With r2SCAN+rVV10, we obtain for one triplet O2 molecule in organosilicate glass (SiCOH) with CH3/Si = 1 (Si22C22O33H66 model) (at one cell's bottleneck, centred 2.02 Å from the nearest atom of the undisturbed glass, closest contact O to H 2.43 Å) (remark: not checked against measurements; the glass is a bond-switching model; the search can miss sites where the gas takes an electron or reacts; a lower path may be missing) an activation energy for permeation, from the gas phase to the top of the easiest path through the glass of 0.07 eV, a migration barrier from the lowest-energy site to the highest saddle point on the most favorable path through the glass of 0.32 eV and a change in the permeation barrier due to zero-point motion of 0.03 eV.